Ti₃MoAl₂ (No. 65) by EAM (force field) => lowest optical phonon frequency at Γ (imaginary shown as negative) 49.39 1/cm
ScIrCoSi (No. 216) by PET-OMat-S (machine-learned potential) => lowest optical phonon frequency at Γ (imaginary shown as negative) 162.1 1/cm